First-principles data

Task: estimate the r²SCAN+SOC result for Ni4Sn5Ge3 (P-43m) (uniaxially strained by +2.4% along [001]).
Answer: computed Eg 0.00 eV

Q: What does r2SCAN give for ScTi3Sb2P2 (P3m1)?
A: The formation energy is -1.09 eV atom⁻¹.